Simulation summary

- bare GaAs(001)-c(4×4) (β structure), neutral Se atom on As's site, 1.28 nm² cell: rev-vdW-DF2//r²SCAN+rVV10 (remark: r2SCAN+rVV10 missed its lab check; may include the trapping of the dopant's carrier) 8th-to-top-layer segregation energy (negative if favourable) -0.01 eV, energy of the substituent in layer 4 relative to layer 8 (negative if favourable) -0.46 eV, E_seg(8→6) (negative = favourable) -0.13 eV
- bare AlAs(001)-c(4×4) (β structure), neutral P atom on As's site, 1.28 nm² cell: HSE06-D3(BJ)//r²SCAN+rVV10 (remark: r2SCAN+rVV10 missed its lab check) 8th-to-top-layer segregation energy (negative if favourable) 0.49 eV, segregation energy from the eighth atomic layer to the second atomic layer (a fourfold site next to two anions) (negative if favourable) 0.13 eV, segregation energy from the eighth atomic layer to the second atomic layer (a threefold site next to one anion) (negative if favourable) 0.25 eV, energy of the substituent in layer 4 relative to layer 8 (negative if favourable) -0.10 eV, E_seg(8→6) (negative = favourable) 0.01 eV